Within harmonic transition-state theory on r2SCAN+rVV10//rev-vdW-DF2, the surface step Ru(acac)3* → Ru(CH₃C(O)CHC(CH₂)O)(acac)2* + H* on a slab of Ru(0001) carrying 5.0 preadsorbed CH₃ per nm² (1.59 nm² cell, acac: acetylacetonate) (remark: the same calculation in rev-vdW-DF2 missed its lab check on clean surfaces' barriers; may be too fast, as any rise to the separated fragments isn't counted) is found to have a log10(k_f/s⁻¹) at 200 °C of 12.2, a log10(k_f/s⁻¹) at 300 °C of 12.3 and a log10(k_f/s⁻¹) at 400 °C of 12.5.
the reaction NiCp(NO)* → Ni(cyclo[CCHCHCHCH])(NO)* + H* on Ni/Si-terminated NiSi(111) precovered with 2.6 Si per nm² (1.16 nm² cell) was studied in harmonic transition-state theory on r2SCAN+rVV10//rev-vdW-DF2 (remark: the same calculation in rev-vdW-DF2 missed its lab check on clean surfaces' barriers; an adsorbed state may be short-lived; may be too fast, as any rise to the separated fragments isn't counted), where its log10(k_f/s⁻¹) at 200 °C equals -0.8, its log10(k_f/s⁻¹) at 300 °C equals 1.5 and its log10(k_f/s⁻¹) at 400 °C equals 3.2.
Within harmonic transition-state theory on rev-vdW-DF2, AlBrI₃* dissociation to AlBrI₂* + I* on the (110) face of Al-terminated D0₂₃ (ZrAl3-type) ZrAl₃ (remark: this method missed its lab check on barriers; no saddle, as the path falls straight to the products) is found to have a log10(k_f/s⁻¹) at 200 °C of 12.6, a log10(k_f/s⁻¹) at 300 °C of 12.7, a log10(k_f/s⁻¹) at 400 °C of 12.7 and a log10 of the reverse rate coefficient in s⁻¹ per surface site at 300 °C, for unit coverages of the reacting species of 0.6.
Within harmonic transition-state theory on rev-vdW-DF2, the dissociation step *CH₃NC(CH₃)(O)NCH₂ → *CH₃NC(CH₃)O + *CH₂N on the (0001) facet of Co (remark: this method missed its lab check on barriers) is found to have a log10(k_f/s⁻¹) at 200 °C of 11.3, a log10(k_f/s⁻¹) at 300 °C of 11.7, a log10(k_f/s⁻¹) at 400 °C of 12.0 and a log10 of the reverse rate coefficient in s⁻¹ per surface site at 300 °C, for unit coverages of the reacting species of -1.5.
scission of SiClN(CH₃)₂* into SiN(CH₃)₂* and Cl* on Si-terminated MnP-type RhSi(011) (cell axes ordered b < a < c) was studied in harmonic transition-state theory on optB88-vdW//rev-vdW-DF2 (remark: the same calculation in rev-vdW-DF2 missed its lab check on barriers), where its log10(k_f/s⁻¹) at 200 °C equals 6.7, its log10(k_f/s⁻¹) at 300 °C equals 7.7, its log10(k_f/s⁻¹) at 400 °C equals 8.5 and its log10 of the reverse rate coefficient in s⁻¹ per surface site at 300 °C, for unit coverages of the reacting species equals 9.6.
loss of C₂H₅ from adsorbed Al(C₂H₅)₃, giving Al(C₂H₅)₂* and C₂H₅*, on Al-terminated Al₃Ti(110) already carrying 2.9 N(CH₃)₂ per nm² (slab area 1.4 × 10⁻¹⁴ cm² per cell) was studied in harmonic transition-state theory on rev-vdW-DF2 (remark: this method missed its lab check on clean surfaces' barriers; it may split as it lands; may be too fast, as any rise to the separated fragments isn't counted), where its log10(k_f/s⁻¹) at 200 °C equals 7.1, its log10(k_f/s⁻¹) at 300 °C equals 7.8 and its log10(k_f/s⁻¹) at 400 °C equals 8.2.
Within harmonic transition-state theory on optB88-vdW//rev-vdW-DF2, HCHO* → CH₂* + O* on Rh(111) with 2.5 nm⁻² of preadsorbed N,N'-dimethylacetamidinate (1.57 nm² cell, Me-amd: N,N'-dimethylacetamidinate) (remark: the same calculation in rev-vdW-DF2 missed its lab check on clean surfaces' barriers) is found to have a log10(k_f/s⁻¹) at 200 °C of 1.5, a log10(k_f/s⁻¹) at 300 °C of 3.6, a log10(k_f/s⁻¹) at 400 °C of 5.0 and a log10 of the reverse rate coefficient in s⁻¹ per surface site at 300 °C, for unit coverages of the reacting species of 1.7.
the bond-breaking step MoCl₄* → MoCl₃* + chlorine adatom on molybdenum (110) with a preadsorbed NH density of 7.1 nm⁻² (slab area 1.12 × 10⁻¹⁴ cm² per cell) was studied in harmonic transition-state theory on optB88-vdW//rev-vdW-DF2 (remark: the same calculation in rev-vdW-DF2 missed its lab check on clean surfaces' barriers; the layer rearranges into a higher form than its reference, and a lower one may exist; it may split as it lands; the layer has a lower arrangement that the search missed; the search may have missed a lower arrangement of the layer; may be too fast, as any rise to the separated fragments isn't counted), where its log10(k_f/s⁻¹) at 200 °C equals 9.1, its log10(k_f/s⁻¹) at 300 °C equals 9.8 and its log10(k_f/s⁻¹) at 400 °C equals 10.2.
Within harmonic transition-state theory on r2SCAN+rVV10//rev-vdW-DF2, Si₃H₈* → SiH₃SiH₂SiH₂* + H* on Si-terminated NiSi₂(111) with 15.6 Si/nm² preadsorbed (slab area 1.15 × 10⁻¹⁴ cm² per cell) (remark: the same calculation in rev-vdW-DF2 missed its lab check on clean surfaces' barriers) is found to have a log10(k_f/s⁻¹) at 200 °C of 4.6, a log10(k_f/s⁻¹) at 300 °C of 5.9, a log10(k_f/s⁻¹) at 400 °C of 6.8 and a log10 of the reaction probability per incident gas molecule at 300 °C of -6.9.
Within harmonic transition-state theory on r2SCAN+rVV10//rev-vdW-DF2, the reaction PtO(Cp)* → Pt(Cp)* + O* on Pt(111) (remark: the same calculation in rev-vdW-DF2 missed its lab check on barriers; an adsorbate's ring lies on the surface, and has nearly left its metal) is found to have a log10(k_f/s⁻¹) at 200 °C of 9.2, a log10(k_f/s⁻¹) at 300 °C of 9.9 and a log10(k_f/s⁻¹) at 400 °C of 10.5.
the reaction Cu(cyclo[CH2CH2CHCHCH2CHCHCH])(hfac)* → Cu(hfac)* + cyclo[CH2CH2CHCHCH2CHCHCH]* on Al/Cu-terminated θ-CuAl2(101) (hfac: hexafluoroacetylacetonate) was studied in harmonic transition-state theory on r2SCAN+rVV10//rev-vdW-DF2 (remark: the same calculation in rev-vdW-DF2 missed its lab check on barriers; a bond is so stretched that an adsorbate may be little more than its pieces), where its log10(k_f/s⁻¹) at 200 °C equals 8.5, its log10(k_f/s⁻¹) at 300 °C equals 9.2 and its log10(k_f/s⁻¹) at 400 °C equals 9.7.
the reaction Mo((CH3)3CN)2(N(CH3)2)2* → Mo((CH3)3CN)(N(CH3)2)2* + (CH3)3CN* on Si-terminated tetragonal MoSi2(112) precovered with 19.4 Mo per nm² (slab area 1.65 × 10⁻¹⁴ cm² per cell) was studied in harmonic transition-state theory on RPBE//rev-vdW-DF2 (remark: an adsorbed state may be short-lived; only an estimate, as no saddle converged; may be too fast, as any rise to the separated fragments isn't counted), where its log10(k_f/s⁻¹) at 200 °C equals 11.7, its log10(k_f/s⁻¹) at 300 °C equals 12.2 and its log10(k_f/s⁻¹) at 400 °C equals 12.5.
cleavage of hydrogen from surface-bound CH₃O, with HCHO and H both staying adsorbed, on NiAl(100) terminated by aluminum was studied in harmonic transition-state theory on rev-vdW-DF2 (remark: this method missed its lab check on barriers), where its log10(k_f/s⁻¹) at 200 °C equals -0.1, its log10(k_f/s⁻¹) at 300 °C equals 2.1, its log10(k_f/s⁻¹) at 400 °C equals 3.7 and its log10 of the reverse rate coefficient in s⁻¹ per surface site at 300 °C, for unit coverages of the reacting species equals 1.0.
the dissociation of adsorbed SiH₂Cl₂ into adsorbed SiHCl₂ and H on the I-covered, Si-terminated NbSi₂(101̄2) surface (5.2 I nm⁻²) (slab area 1.53 × 10⁻¹⁴ cm² per cell) was studied in harmonic transition-state theory on optB88-vdW//rev-vdW-DF2 (remark: the same calculation in rev-vdW-DF2 missed its lab check on clean surfaces' barriers; the surface itself rearranges; the layer rearranges into a higher form than its reference, and a lower one may exist; the barrier may be far too high, as the top wasn't joined to the reactant; no saddle, as the path falls straight to the products), where its log10(k_f/s⁻¹) at 200 °C equals 6.3, its log10(k_f/s⁻¹) at 300 °C equals 7.2 and its log10(k_f/s⁻¹) at 400 °C equals 7.8.
CH₃NH* decomposition to CH₃* and NH* over the Si-terminated (210) facet of HfSi (lattice parameters ordered b < c < a) was studied in harmonic transition-state theory on rev-vdW-DF2 (remark: this method missed its lab check on barriers), where its log10(k_f/s⁻¹) at 200 °C equals 0.9, its log10(k_f/s⁻¹) at 300 °C equals 3.1, its log10(k_f/s⁻¹) at 400 °C equals 4.7 and its log10 of the reverse rate coefficient in s⁻¹ per surface site at 300 °C, for unit coverages of the reacting species equals -4.4.
Within harmonic transition-state theory on r2SCAN+rVV10//rev-vdW-DF2, the dissociation of adsorbed CH₂CCH into adsorbed CHCCH and H on Ir(100) (remark: the same calculation in rev-vdW-DF2 missed its lab check on barriers) is found to have a log10(k_f/s⁻¹) at 200 °C of 2.0, a log10(k_f/s⁻¹) at 300 °C of 4.0, a log10(k_f/s⁻¹) at 400 °C of 5.4 and a log10 of the reverse rate coefficient in s⁻¹ per surface site at 300 °C, for unit coverages of the reacting species of 4.4.
the dissociation step *Ni(CH₃)Cl → *NiCl + *CH₃ on the (111) facet of Ni was studied in harmonic transition-state theory on r2SCAN+rVV10//rev-vdW-DF2 (remark: the same calculation in rev-vdW-DF2 missed its lab check on barriers), where its log10(k_f/s⁻¹) at 200 °C equals 9.0, its log10(k_f/s⁻¹) at 300 °C equals 9.6, its log10(k_f/s⁻¹) at 400 °C equals 10.1 and its log10 of the reverse rate coefficient in s⁻¹ per surface site at 300 °C, for unit coverages of the reacting species equals 10.2.
the reaction CoCp(CO)2* → Co(cyclo[CCHCHCHCH])(CO)2* + H* on Si-terminated CoSi2(111) precovered with 3.4 (Cp) per nm² (slab area 1.49 × 10⁻¹⁴ cm² per cell) was studied in harmonic transition-state theory on rev-vdW-DF2 (remark: this method missed its lab check on clean surfaces' barriers; the barrier may be far too high, as the path may not begin at the reactant's lowest pose; the surface itself rearranges; the layer rearranges into a higher form than its reference, and a lower one may exist; the search may have missed a lower arrangement of the layer; may be too fast, as any rise to the separated fragments isn't counted), where its log10(k_f/s⁻¹) at 200 °C equals -8.3, its log10(k_f/s⁻¹) at 300 °C equals -5.2, its log10(k_f/s⁻¹) at 400 °C equals -3.0 and its log10(reaction probability per collision from the gas) at 300 °C, site blocking by the layer ignored equals -17.2.
the reaction Ru(cyclo[C(CHCH3)CHCHCHCH])* → Ru* + cyclo[C(CHCH3)CHCHCHCH]* on Ru/Si-terminated CsCl-type RuSi(110) precovered with 12.3 Si per nm² (0.97 nm² cell) was studied in harmonic transition-state theory on rev-vdW-DF2 (remark: this method missed its lab check on clean surfaces' barriers; the surface itself rearranges), where its log10(k_f/s⁻¹) at 200 °C equals 0.2, its log10(k_f/s⁻¹) at 300 °C equals 2.6, its log10(k_f/s⁻¹) at 400 °C equals 4.3 and its log10 of the reverse rate coefficient in s⁻¹ per surface site at 300 °C, for unit coverages of the reacting species equals 1.6.
the reaction SiH2I2* → SiHI2* + H* on Si-terminated tetragonal WSi2(112) precovered with 6.4 Br per nm² (1.24 nm² cell) was studied in harmonic transition-state theory on optB88-vdW//rev-vdW-DF2 (remark: the same calculation in rev-vdW-DF2 missed its lab check on clean surfaces' barriers; the surface itself rearranges; the layer has a lower arrangement that the search missed; the layer rearranges into a higher form than its reference, and a lower one may exist), where its log10(k_f/s⁻¹) at 200 °C equals -5.9, its log10(k_f/s⁻¹) at 300 °C equals -2.7 and its log10(k_f/s⁻¹) at 400 °C equals -0.4.
the reaction PtCl2(CO)2* → PtCl2(CO)* + CO* on Si-terminated PtSi(011) (axes b < a < c) precovered with 2.5 H per nm² (slab area 1.58 × 10⁻¹⁴ cm² per cell) was studied in harmonic transition-state theory on rev-vdW-DF2 (remark: this method missed its lab check on clean surfaces' barriers; a pose with a barely broken bond is lower; an adsorbed state may be short-lived; it may split as it lands; a lower path, on which other bonds change too, may exist; may be too fast, as any rise to the separated fragments isn't counted), where its log10(k_f/s⁻¹) at 200 °C equals 9.7, its log10(k_f/s⁻¹) at 300 °C equals 10.4 and its log10(k_f/s⁻¹) at 400 °C equals 10.9.
the dissociation of adsorbed Ta(CH₃)₃Cl₂ into adsorbed Ta(CH₂)(CH₃)₂Cl₂ and H on the Ta-covered, Al-terminated Al₃Ta(110) surface (17.9 Ta nm⁻²) (slab area 1.4 × 10⁻¹⁴ cm² per cell) was studied in harmonic transition-state theory on RPBE//rev-vdW-DF2 (remark: it may split as it lands; may be too fast, as any rise to the separated fragments isn't counted), where its log10(k_f/s⁻¹) at 200 °C equals 11.9, its log10(k_f/s⁻¹) at 300 °C equals 12.2 and its log10(k_f/s⁻¹) at 400 °C equals 12.3.
Within harmonic transition-state theory on rev-vdW-DF2, the reaction Co(acac)3* + H* → Co(acac)2* + Hacac* on Co/Si-terminated CoSi(100) precovered with 10.2 H per nm² (1.56 nm² cell, Hacac: acetylacetone (enol), acac: acetylacetonate) (remark: this method missed its lab check on clean surfaces' barriers; the barrier may be too low, as DFT didn't follow the whole path; DFT didn't follow the whole path; may be too fast, as any rise to the separated fragments isn't counted) is found to have a lg(k_f/s⁻¹) at 200 °C, site-normalised, unit coverages of 2.1, a lg(k_f/s⁻¹) at 300 °C, site-normalised, unit coverages of 3.5 and a lg(k_f/s⁻¹) at 400 °C, site-normalised, unit coverages of 4.6.
Within harmonic transition-state theory on r2SCAN+rVV10//rev-vdW-DF2, Ta(CH₃O)₃(NH₂)* + CH₃OH* formation from Ta(CH₃OH)(CH₃O)₃(NH₂)* on the (101̄1) plane of ε-TaN with a terminating N layer (remark: the same calculation in rev-vdW-DF2 missed its lab check on barriers) is found to have a log10(k_f/s⁻¹) at 200 °C of 9.0, a log10(k_f/s⁻¹) at 300 °C of 9.8, a log10(k_f/s⁻¹) at 400 °C of 10.4 and a log10 of the reverse rate coefficient in s⁻¹ per surface site at 300 °C, for unit coverages of the reacting species of 0.5.